compound	case	method	remark	Arrhenius activation energy for product desorption into the gas phase at 250 °C [eV]	log10 of the desorption rate constant of the gaseous product in s⁻¹ at 250 °C
amorphous Al2O3 with 7.2×10¹⁴ OH/cm²	reaction Ru(tmm)(CO)3 → Ru(tmm)(CO)2* + CO (Ru(tmm)(CO)3 = tricarbonyl(trimethylenemethane)ruthenium) at a full inhibitor layer of bis(dimethylamino)dimethylsilane (bound by SiMe2(NMe2)2 + H* → SiC4H12N* + C2H7N; 1.8 per nm²), less one molecule per cell,, A = 1.11 nm², P = 10 Pa	transition-state theory on optB88-vdW//r²SCAN+rVV10	not checked against measurements; one patch of a glass that a learned potential made; the slab has a lower form; with estimated vibrations	0.35	11.2
a-Si3N4 with 4.3 NH2/nm² and 4.3 NH/nm²	reaction Ru(tmm)(CO)3 → Ru(tmm)(CO)2* + CO (Ru(tmm)(CO)3 = tricarbonyl(trimethylenemethane)ruthenium) at a full inhibitor layer of butylamine (bound by BuNH2 → C4H11N*; 1.7 per nm²), less one molecule per cell,, A = 1.16 nm², P = 10 Pa	transition-state theory on rev-vdW-DF2//r²SCAN+rVV10	not checked against measurements; its edge-sharing tetrahedra may be unusually reactive; one patch of a glass that a learned potential made; other bonds change too; the slab has a lower form; with estimated vibrations	0.14	12.9
amorphous SiO2 with 4.1×10¹⁴ OH/cm²	reaction OH* + Hhfac → hfac* + H2O (Hhfac = hexafluoroacetylacetone (enol)), A = 1.45 nm², P = 10 Pa	transition-state theory on ωB97M-V//r²SCAN+rVV10	not checked against measurements; one patch of a glass that a learned potential made; the slab has a lower form	0.23	12.6
amorphous WO3 with 4.1 × 10¹⁴ OH/cm² (model of W native oxide)	reaction O-H* + RuCpEt(CO)2 → O-Ru(C5H5)(CO)2* + C2H6 (RuCpEt(CO)2 = dicarbonyl(cyclopentadienyl)(ethyl)ruthenium), A = 1.46 nm², P = 10 Pa	transition-state theory on rev-vdW-DF2//r²SCAN+rVV10	not checked against measurements; one patch of a glass that a learned potential made	0.16	12.3
amorphous HfO2 with 6.7×10¹⁴ OH/cm²	reaction OH* + EtSH → SEt* + H2O (EtSH = ethanethiol), A = 1.19 nm², P = 10 Pa	transition-state theory on optB88-vdW//r²SCAN+rVV10	not checked against measurements; one patch of a glass that a learned potential made	0.80	8.6
Cu2O(100) with 5.6 bridging OH per 100 Å² (model for the native oxide on copper)	reaction O-H* + Ru(dmpd)2 → O-Ru(dmpd)* + Hdmpd (Ru(dmpd)2 = bis(2,4-dimethylpentadienyl)ruthenium), A = 1.43 nm², P = 10 Pa	transition-state theory on HSE06-D3(BJ)//r²SCAN+rVV10	not checked against measurements	0.75	12.2
amorphous TiO2 with 4.1×10¹⁴ OH/cm²	reaction O-H* + Ru(dmpd)2 → O-Ru(dmpd)* + Hdmpd (Ru(dmpd)2 = bis(2,4-dimethylpentadienyl)ruthenium), A = 1.46 nm², P = 10 Pa	transition-state theory on rev-vdW-DF2//r²SCAN+rVV10	not checked against measurements; one patch of a glass that a learned potential made	1.67	5.0